Crystal & Space group & Case & Theory & Result \\
\hline
RbNaLiP & R3m, rhombohedral & on the lattice of RbNaLiAs & r2SCAN+rVV10 & calculated bandgap energy 0.3 eV \\
Sc2HfN & Immm, orthorhombic & +2.4% biaxial strain in the (001) plane, other dimensions held & GGA-PBEsol & lowest zone-center optical phonon frequency (negative if imaginary) 146.1 cm⁻¹ \\
Nb2AuC & P63/mmc & - & HSE & C33 324.0 GPa; C44 70.34 GPa; Poisson's ratio (Voigt–Reuss–Hill average) 0.326; polycrystalline P-wave velocity 5.373 km s⁻¹; S-wave velocity of the polycrystalline material 2.733 km s⁻¹; Debye temperature (elastic) 371.4 K \\
Y4CS2 & Cmmm & - & SevenNet-l3i5 (machine-learned potential) & formation energy from the elements -1.3 eV per atom \\